DFT results

| compound | space group | theory | K0 [GPa] |
|---|---|---|---|
| Sr4PoS3 | No. 221 | DFT-PBEsol | 45 |
| ordered Sn0.125Ge0.25Si0.625 | No. 111 | DFT-r2SCAN | 81 |
| FeCoNi2Pt4 | I4/mmm | EAM (force field) | 218 |
| SrMnNiAs2 | No. 119 | DFT-PBEsol | 68 |